Simulation summary

[ωB97M-V/SMD//B3LYP-D4] aqueous cleavage of the Si-Br bond of Si(SiH3)3-Br (a cluster model of silicon after a halogen's etch) by water (helped by F⁻), 3 extra explicit H2O, [etchant] = 1 M, associative pathway (remark: this method missed its lab check; no saddle was found, so a constrained structure stands in for it; in ωB97M-V/SMD it lies below a neighboring minimum, so is no barrier from that side): relative Gibbs energy of TS1 (Si-O formation, 25 °C, separated reactants taken as zero) = 22.9 kJ mol⁻¹
[r2SCAN-D4/SMD//B3LYP-D4] the aqueous cleavage of the Si-N bond of SiF3-N(SiH3)2 (a cluster model of silicon nitride) by OH⁻, 3 further explicit waters, etchant at 1 mol/L, associative path (remark: this method missed its lab check; no saddle was found, so a constrained structure stands in for it; in ωB97M-V/SMD it lies below a neighboring minimum, so is no barrier from that side): ΔG‡(TS1) vs. separated reactants (Si–O formation + H transfer, 25 °C) = 30.8 kJ mol⁻¹
[ωB97M-V/C-PCM//B3LYP-D4] Si–O bond-breaking reaction in the etching of SiO2 by aqueous OH⁻ with N(CH3)4⁺, modeled by the SiF3-OSiH3 cluster, 3 more waters included explicitly, 1 mol dm⁻³ etchant with its components already associated, proceeds associatively (remark: this method missed its lab check; no saddle was found, so a constrained structure stands in for it; in ωB97M-V/SMD it lies below a neighboring minimum, so is no barrier from that side): ΔG‡(TS1) vs. separated reactants (Si–O formation + H transfer, 25 °C) = 29.5 kJ mol⁻¹
[ωB97M-V/C-PCM//B3LYP-D4] cleavage of the Ge–O bond of GeH3-OH by HF in the presence of H3O⁺ in water, 3 more waters included explicitly, 1 mol dm⁻³ etchant with its components already associated, proceeds associatively (remark: this method missed its lab check; in ωB97M-V/SMD it lies below a neighboring minimum, so is no barrier from that side): ΔG‡(TS1) vs. separated reactants (Ge–F formation + H transfer, 25 °C) = 8.4 kJ mol⁻¹
[LC-ωPBE-D3(BJ)/SMD//B3LYP-D4] water-induced Ge–Sn bond scission in aqueous GeF3-SnH3 (a molecular model of GeSn), associative route in pure H₂O, 3 explicit waters in addition to the reactants (remark: this method missed its lab check; in ωB97M-V/SMD it lies below a neighboring minimum, so is no barrier from that side): Gibbs energy of the first transition state relative to the separated reactants (2 Ge-O bonds form, 25 °C) = 41.5 kJ/mol
[r2SCAN-D4/SMD//B3LYP-D4] Si-O bond breaking by HF2⁻ (aqueous, SiO_xN_y cluster model Si(OSiH3)2(NH2)-OSiH3), 3 extra explicit H2O, [etchant] = 1 M, associative pathway (remark: this method missed its lab check; in ωB97M-V/SMD it lies below a neighboring minimum, so is no barrier from that side): relative Gibbs energy of TS1 (Si-F formation, 25 °C, separated reactants taken as zero) = 33.2 kJ mol⁻¹
[r2SCAN-D4/SMD//B3LYP-D4] wet-etch step in which aqueous OH⁻ breaks the Ge-H bond of SiGe (modeled as the cluster Ge(SiH3)F2-H), 3 extra explicit H2O, [etchant] = 1 M, associative pathway (remark: this method missed its lab check; no saddle was found, so a constrained structure stands in for it): ΔG‡(TS1) vs. separated reactants (Ge–O formation + H transfer, 25 °C) = 31.1 kJ mol⁻¹, Gibbs energy of the Ge–H cleavage transition state (TS2) at 25 °C measured from the reactants at infinite separation = 70.1 kJ mol⁻¹
[r2SCAN-D4/SMD//B3LYP-D4] aqueous cleavage of the Si-H bond of SiH(SiH3)2-H (a cluster model of silicon) by HF with acetic acid, 3 more waters included explicitly, 1 mol dm⁻³ etchant with its components already associated, proceeds associatively (remark: this method missed its lab check; in ωB97M-V/SMD it lies below a neighboring minimum, so is no barrier from that side): Gibbs energy change at 25 °C on going from the separated reactants to transition state 1 (Si-F formation accompanied by 3 H transfers) = 74.7 kJ mol⁻¹, G_rel of TS2 (Si-H scission, 2 H transfers, T = 25 °C, isolated reactants as zero) = 67.8 kJ mol⁻¹
[r2SCAN-D4/SMD//B3LYP-D4] Ge–Ge bond rupture on H₂O attack in aqueous medium (germanium represented by the cluster Ge(OH)3–GeH3), associative route in pure H₂O, 3 explicit waters in addition to the reactants (remark: this method missed its lab check; in ωB97M-V/SMD it lies below a neighboring minimum, so is no barrier from that side): Gibbs energy change at 25 °C on going from the separated reactants to transition state 1 (Ge-O formation accompanied by 2 H transfers) = 66.2 kJ mol⁻¹
[r2SCAN-D4/SMD//B3LYP-D4] H3O⁺-mediated Si–N hydrolysis in the SiN_x cluster model Si(NH2)3-NHSiF3 in aqueous acid, 3 extra explicit H2O, [etchant] = 1 M, associative pathway (remark: this method missed its lab check; the vibrations don't confirm a saddle): relative Gibbs energy of TS1 (Si-O formation, 25 °C, separated reactants taken as zero) = 3.3 kJ mol⁻¹
[ωB97M-V/SMD//B3LYP-D4] Ge-Ge bond oxidation by aqueous H2O2 in wet etching of germanium (modeled as a Ge(GeH3)2F-GeH3 cluster), stepwise oxidative pathway, 1 M etchant, 3 added explicit waters (remark: this method missed its lab check; in ωB97M-V/SMD it lies below a neighboring minimum, so is no barrier from that side): Gibbs energy change at 25 °C on going from the separated reactants to transition state 1 (Ge-O formation accompanied by 2 H transfers) = 77.0 kJ mol⁻¹
[r2SCAN-D4/SMD//B3LYP-D4] aqueous-phase Ge–O bond cleavage by H2O in the GeF3-OSiH3 model cluster for the oxide of SiGe, associative route in pure H₂O, 3 explicit waters in addition to the reactants (remark: this method missed its lab check; no saddle was found, so a constrained structure stands in for it): relative Gibbs energy of TS1 (Ge-O formation, 25 °C, separated reactants taken as zero) = 22.7 kJ mol⁻¹
[ωB97M-V/SMD//B3LYP-D4] the aqueous cleavage of the Si-H bond of SiF3-H by HF2⁻, 3 further explicit waters, etchant at 1 mol/L, associative path (remark: this method missed its lab check; no saddle was found, so a constrained structure stands in for it; in ωB97M-V/SMD it lies below a neighboring minimum, so is no barrier from that side): relative Gibbs energy of TS1 (Si-F formation, 25 °C, separated reactants taken as zero) = 28.6 kJ mol⁻¹
[LC-ωPBE-D3(BJ)/SMD//B3LYP-D4] Si–H bond cleavage by H2O in the Si(GeH3)3–H cluster model of SiGe in aqueous solution, associative route in pure H₂O, 3 explicit waters in addition to the reactants (remark: this method missed its lab check; in ωB97M-V/SMD it lies below a neighboring minimum, so is no barrier from that side): Gibbs energy change at 25 °C on going from the separated reactants to transition state 1 (Si-O formation accompanied by 2 H transfers) = 121.7 kJ mol⁻¹
[ωB97M-V/C-PCM//B3LYP-D4] aqueous cleavage of the Si-O bond of SiF3-OSi(CH3)3 (a cluster model of a silylated oxide or low-k film) by F⁻, 3 extra explicit H2O, [etchant] = 1 M, associative pathway (remark: this method missed its lab check; no saddle was found, so a constrained structure stands in for it): relative Gibbs energy of TS1 (Si-F formation, 25 °C, separated reactants taken as zero) = 43.9 kJ mol⁻¹
[PBE0-D3(BJ)/SMD//B3LYP-D4] the aqueous oxidation of the Si-Si bond of Si(SiH3)F2-SiH3 (a cluster model of silicon) by H2O2 with HF, 3 further explicit waters, etchant at 1 mol/L, its parts already together, multistep oxidation (remark: this method missed its lab check; in ωB97M-V/SMD it lies below a neighboring minimum, so is no barrier from that side): ΔG‡(TS1) vs. separated reactants (Si–O formation + H transfer, 25 °C) = 36.8 kJ mol⁻¹
[PBE0-D3(BJ)/SMD//B3LYP-D4] Si(NHSiH3)3-NH2 + H2SO4 reaction in water (Si–N bond breaking, silicon nitride cluster model), 3 more waters included explicitly, 1 mol dm⁻³ etchant with its components already associated, proceeds associatively (remark: this method missed its lab check; in ωB97M-V/SMD it lies below a neighboring minimum, so is no barrier from that side): ΔG‡(TS1) vs. separated reactants (Si–O formation + H transfer, 25 °C) = -4.2 kJ mol⁻¹
[LC-ωPBE-D3(BJ)/SMD//B3LYP-D4] the aqueous oxidation of the Ge-Si bond of Ge(SiH3)F2-SiH3 (a cluster model of SiGe) by HO2⁻, 3 further explicit waters, etchant at 1 mol/L, multistep oxidation (remark: this method missed its lab check; no saddle was found, so a constrained structure stands in for it): relative Gibbs energy of TS1 (Ge-O formation, 25 °C, separated reactants taken as zero) = 23.5 kJ mol⁻¹
[PBE0-D3(BJ)/SMD//B3LYP-D4] reaction of [BF2(OH)-OH]⁻ with HF in water that breaks the B-O bond of the anion, 1 M etchant, +3 explicit H2O, dissociative route (remark: this method missed its lab check; no saddle was found, so a constrained structure stands in for it): Gibbs energy of the first transition state relative to the separated reactants (B-O breaks, 25 °C) = 52.4 kJ/mol, G_rel(TS2) at 25 °C (B–F bond making, isolated reactants = 0) = 60.9 kJ mol⁻¹
[r2SCAN-D4/SMD//B3LYP-D4] Si-Si bond oxidation in an aqueous medium with HO2⁻ as the oxidant (silicon represented by a Si(SiH3)3-SiH3 cluster), stepwise oxidative pathway, 1 M etchant, 3 added explicit waters (remark: this method missed its lab check): relative Gibbs energy of TS1 (Si-O formation, 25 °C, separated reactants taken as zero) = 35.4 kJ mol⁻¹, free energy at 25 °C of the 1st intermediate, before bond scission, taking the separated reactants as zero = 20.5 kJ mol⁻¹, ΔG(TS2, Si–Si cleavage) vs. separated reactants at 25 °C = 34.7 kJ mol⁻¹, free-energy change at 25 °C from the separated reactants to the second intermediate (in which the bond is broken and the site left vacant) = 18.0 kJ mol⁻¹, Gibbs energy of the third transition state relative to the separated reactants (Si-O forms, O-O breaks and H transfer, 25 °C) = 40.6 kJ/mol, Gibbs energy ΔG of the post-reactive complex relative to the reactants at infinite separation (25 °C) = -465.3 kJ mol⁻¹
[LC-ωPBE-D3(BJ)/SMD//B3LYP-D4] the aqueous cleavage of the Ge-Si bond of GeF3-SiH3 (a cluster model of SiGe) by OH⁻, 3 further explicit waters, etchant at 1 mol/L, associative path (remark: this method missed its lab check; no saddle was found, so a constrained structure stands in for it; in ωB97M-V/SMD it lies below a neighboring minimum, so is no barrier from that side): ΔG‡(TS1) vs. separated reactants (Ge–O formation + H transfer, 25 °C) = 35.8 kJ mol⁻¹
[ωB97M-V/SMD//B3LYP-D4] aqueous oxidation of the Si-Si bond of Si(OSiH3)2(SiH3)-SiH3 (a cluster model of silicon under its native oxide) by H2O2, stepwise oxidative pathway, 1 M etchant, 3 added explicit waters (remark: this method missed its lab check; in ωB97M-V/SMD it lies below a neighboring minimum, so is no barrier from that side): ΔG‡(TS1) vs. separated reactants (Si–O formation + H transfer, 25 °C) = 66.7 kJ mol⁻¹
[r2SCAN-D4/SMD//B3LYP-D4] Si-H oxidation of SiF3-H by HO2⁻(aq), stepwise oxidative pathway, 1 M etchant, 3 added explicit waters (remark: this method missed its lab check; no saddle was found, so a constrained structure stands in for it; in ωB97M-V/SMD it lies below a neighboring minimum, so is no barrier from that side): relative Gibbs energy of TS1 (Si-O formation, 25 °C, separated reactants taken as zero) = 11.8 kJ mol⁻¹
[ωB97M-V/C-PCM//B3LYP-D4] the aqueous cleavage of the Si-Si bond of SiH(SiH3)F-SiH3 (a cluster model of silicon) by water, 3 further explicit waters, in pure water, associative path (remark: this method missed its lab check; in ωB97M-V/SMD it lies below a neighboring minimum, so is no barrier from that side): Gibbs energy change at 25 °C on going from the separated reactants to transition state 1 (Si-O formation accompanied by 2 H transfers) = 73.1 kJ mol⁻¹
[r2SCAN-D4/SMD//B3LYP-D4] aqueous Ge(SiH3)2(OH)-SiH3 + OH⁻ reaction (Ge–Si cleavage, SiGe cluster model), adduct-free direct pathway, 1 M etchant, 3 added explicit waters (remark: this method missed its lab check; no saddle was found, so a constrained structure stands in for it): Gibbs free energy ΔG of transition state 1 (where Ge–O forms, Ge–Si breaks and H is transferred) relative to the reactants at infinite separation at 25 °C = 90.1 kJ mol⁻¹
[PBE0-D3(BJ)/SMD//B3LYP-D4] Si-Si bond cleavage in SiH2F-SiH3 (a cluster model of silicon) by OH⁻ in aqueous solution, 3 extra explicit H2O, [etchant] = 1 M, associative pathway (remark: this method missed its lab check; no saddle was found, so a constrained structure stands in for it; in ωB97M-V/SMD it lies below a neighboring minimum, so is no barrier from that side): ΔG‡(TS1) vs. separated reactants (Si–O formation + H transfer, 25 °C) = 32.5 kJ mol⁻¹
[PBE0-D3(BJ)/SMD//B3LYP-D4] aqueous cleavage of the Ge-Si bond of Ge(OSiH3)(SiH3)2-SiH3 (a cluster model of SiGe under its native oxide) by F⁻, 3 extra explicit H2O, [etchant] = 1 M, associative pathway (remark: this method missed its lab check; no saddle was found, so a constrained structure stands in for it): relative Gibbs energy of TS1 (Ge-F formation, 25 °C, separated reactants taken as zero) = 56.5 kJ mol⁻¹
[r2SCAN-D4/SMD//B3LYP-D4] the aqueous cleavage of the Si-H bond of Si(GeH3)F2-H (a cluster model of SiGe) by HF, 3 further explicit waters, etchant at 1 mol/L, associative path (remark: this method missed its lab check; in ωB97M-V/SMD it lies below a neighboring minimum, so is no barrier from that side): ΔG‡(TS1) vs. separated reactants (Si–F formation + H transfer, 25 °C) = 23.1 kJ mol⁻¹
[DLPNO-CCSD(T)/CBS//B3LYP-D4 plus ωB97M-V/SMD solvation] silicon–hydrogen bond hydrolysis by liquid water for silicon modeled as a Si(SiH3)2F-H cluster, associative route in pure H₂O, 3 explicit waters in addition to the reactants (remark: this method missed its lab check; in ωB97M-V/SMD it lies below a neighboring minimum, so is no barrier from that side): Gibbs energy change at 25 °C on going from the separated reactants to transition state 1 (Si-O formation accompanied by 2 H transfers) = 84.0 kJ mol⁻¹
[r2SCAN-D4/SMD//B3LYP-D4] aqueous cleavage of the Hf-O bond of Hf(OH)3-OTi(OH)3 (a cluster model of doped or mixed HfO2) by HF2⁻, 3 additional explicit water molecules, 1 M etchant, pathway in which the metal first binds the incoming group (remark: this method missed its lab check; the vibrations don't confirm a saddle; includes the metal's uptake of water; the metal may hold too few waters; forms with a further bridge, which can be much lower, were left out): relative Gibbs energy of TS1 (Hf-F formation, 25 °C, separated reactants taken as zero) = -26.4 kJ mol⁻¹
[LC-ωPBE-D3(BJ)/SMD//B3LYP-D4] reaction in which aqueous F⁻ cleaves the Si-Br bond of SiH3-Br, 3 extra explicit H2O, [etchant] = 1 M, associative pathway (remark: this method missed its lab check; no saddle was found, so a constrained structure stands in for it; in ωB97M-V/SMD it lies below a neighboring minimum, so is no barrier from that side): relative Gibbs energy of TS1 (Si-F formation, 25 °C, separated reactants taken as zero) = 29.0 kJ mol⁻¹
[ωB97M-V/SMD//B3LYP-D4] nucleophilic cleavage of the Si–Si bond by HO2⁻(aq) (O–O intact) in the silicon model cluster Si(SiH3)F2-SiH3, 3 extra explicit H2O, [etchant] = 1 M, associative pathway (remark: this method missed its lab check; no saddle was found, so a constrained structure stands in for it): relative Gibbs energy of TS1 (Si-O formation, 25 °C, separated reactants taken as zero) = 18.4 kJ mol⁻¹